Computed values

* Al2PSb [P3m1], (11-20) surface, 4.1 Å film: PBEsol ionization potential 5.5 eV
* (110) rock-salt LiCl surface [No. 225], 19.7 Å thick: LAK CBM depth below vacuum 1.3 eV
* (101) tetragonal TlNi2S2 surface [No. 139], 10.7 Å thick: r2SCAN+rVV10 E_vac − E_F 4.9 eV
* rhombohedral InAl2GaO6 [No. 146]: PBEsol calculated energy band gap 3.1 eV